Calculated properties

| compound | symmetry | case | theory | remark | result |
|---|---|---|---|---|---|
| GaAuO₂ | R3̄m, No. 166 | electron carriers | HSE06+SOC | - | S (900 K, doping 1e+18 cm⁻³) -438 uV/K; S (900 K, doping 1e+19 cm⁻³) -336 uV/K; S (900 K, doping 1e+20 cm⁻³) -156 uV/K |
| AlPd₂Zr₂Sb | I4̄2d, No. 122 | electron carriers | HSE06+SOC | - | S (900 K, doping 1e+18 cm⁻³) -346 uV/K; S (900 K, doping 1e+19 cm⁻³) -450 uV/K; S (900 K, doping 1e+20 cm⁻³) -288 uV/K; S (900 K, doping 1e+21 cm⁻³) -116 uV/K |
| SiO2 | I-42d | holes | r2SCAN+SOC | - | S (900 K, doping 1e+18 cm⁻³) 896 uV/K; S (900 K, doping 1e+19 cm⁻³) 698 uV/K; S (900 K, doping 1e+20 cm⁻³) 500 uV/K; S (900 K, doping 1e+21 cm⁻³) 304 uV/K |
| ordered BeSnAs₁.₅P₀.₅ | C2, No. 5 | electron carriers | r2SCAN+SOC | The undoped crystal's own electrons and holes change the coefficient by 10 μV/K or more up to 10¹⁸ per cm³ at 900 K, and the second set's often at heavier doping and lower temperature too. Those values hang on the gap, and on giving electrons and holes the same relaxation time. r2SCAN usually makes a gap too narrow. HSE06 gives these bands a gap of 1.26 eV | S (900 K, doping 1e+18 cm⁻³) -564 uV/K; S (900 K, doping 1e+19 cm⁻³) -430 uV/K; S (900 K, doping 1e+20 cm⁻³) -248 uV/K; S (900 K, doping 1e+21 cm⁻³) -132 uV/K |